First-principles data

With r2SCAN+rVV10, we obtain for CrTeBr [Pmmn, No. 59] (remark: the magnetic order is undecided) a net spin moment of 1.0 μ_B/atom. With Ziman's formula (on r2SCAN's electron-phonon coupling, with PBEsol's spin-orbit correction), we obtain for TaRhGa [P-62m] a temperature coefficient of resistivity (TCR) due to electron-phonon scattering at 300 K of 0.358 % per K. Calculations on GaTi3N4 [Pm-3m] with r2SCAN yield a D<sub>calc</sub> of 5.84 g/cm3, an energy above the convex hull of competing phases of 238 meV/atom, a cohesion energy of 5.89 eV atom⁻¹ and a DOS at E<sub>F</sub> of 0.41 per eV per atom. Calculations on LiNiSn<sub>2</sub> intermetallic [Fm-3m, No. 225] with r2SCAN yield a ΔE<sub>f</sub> of -0.1 eV atom⁻¹. With r2SCAN, we obtain for La<sub>2</sub>GeSi<sub>2</sub> [Cmcm, No. 63] a cell volume per atom of 24 A^3/atom. Calculations on calcium gallium oxide (Ca<sub>3</sub>Ga<sub>4</sub>O<sub>9</sub>) [Cmm2, No. 35] with r2SCAN yield a phonon mean free path at 50% cumulative lattice thermal conductivity at 600 K (BTE, r2SCAN) of 7.5 nm and a 4-phonon to total scattering rate ratio for heat-carrying modes (phonon BTE, r2SCAN, 600 K) of 24.0 %. With r2SCAN, we obtain for GaTi3N2 [P63/mmc] a cell volume per atom of 12 A^3/atom. Calculations on LiBa<sub>2</sub>Ag<sub>3</sub>Bi<sub>4</sub> intermetallic [P4mm, No. 99] with r2SCAN yield a cell volume per atom of 29 A^3/atom. Calculations on a (041)-oriented surface of lanthanum iron telluride (La<sub>2</sub>Fe<sub>2</sub>Te<sub>5</sub>) [Cmc2<sub>1</sub>, No. 36] with r2SCAN (remark: may be polar) yield a surface energy of 0.4 J/m^2. Calculations on MgZn2S3 [Cmc21] (gap: G0W0, wavelength: 589, thickness: 500) with r2SCAN+rVV10 with independent particles and G0W0's gap, at 589 nm yield a n at 589 nm (for ħω < direct E<sub>g</sub>) of 2.18 and a birefringence at 589 nm (if below the direct band gap) of 0.017. Calculations on ScTaRu<sub>2</sub> intermetallic [Fm-3m, No. 225] with PBEsol yield a ΔE<sub>f</sub> of -0.6 eV atom⁻¹. With r2SCAN, we obtain for Ruddlesden–Popper bilayer strontium ruthenate [I4/mmm, No. 139] a ρλ product of 32.3 10⁻¹⁶ Ω m², a resistivity × electron MFP, best axis of 21.7 10⁻¹⁶ Ω m² and a transport spin polarisation P<sub>t</sub> (negative for minority spin) of -72 %. Experimentally, Ni2MnGa (Fm-3m) has an ordered moment of 2.74 μB (L2_1, for Mn, extrapolated to 0 K by fit, polarised neutron scattering) and a saturation magnetisation of 0.603 T (Heusler, 290 K). Calculations on Ni2MnGa [Fm-3m] with r2SCAN yield a site magnetic moment (max.) of 3.65 Bohr magnetons, a magnetization of 1.15 T, a magnitude of the spin polarization at the Fermi level of 57 % and an energy of the lowest non-ferromagnetic order relative to the ferromagnetic state of 40 meV per magnetic atom. With HSE06 with spin-orbit coupling where it matters, over all directions, we obtain for calcium zinc oxide (Ca<sub>4</sub>ZnO<sub>5</sub>) [I4, No. 79] an electron effective mass m* of 0.43 m_e. Calculations on GdNiAl intermetallic [P-62m, No. 189] with r2SCAN, with independent particles yield a film extinction coefficient at 365 nm of 2.70 and a n (film, λ = 365 nm) of 2.22. Calculations on Zn<sub>5</sub>Se<sub>4</sub>S [R3m, No. 160] with AMSET without the carriers' screening of phonons (r2SCAN's bands fitted to HSE06's, with spin-orbit coupling) yield a μ<sub>h</sub> (AMSET, 900 K) of 7 cm² V⁻¹ s⁻¹, a maximum p-type power factor at 900 K from AMSET of 9.1 μW/(cm K²), a Seebeck coefficient calculated with AMSET at 900 K and a hole concentration of 10¹⁹ cm⁻³ of 439 μV/K, a peak p-type ZT at 900 K with an assumed lattice thermal conductivity of 0.45, an AMSET-calculated p-type mobility at 900 K along the axis with the second-highest mobility of 9 cm² V⁻¹ s⁻¹ and a 1/τ<sub>POP</sub> (holes, pure crystal, 900 K) of 236.2 per ps.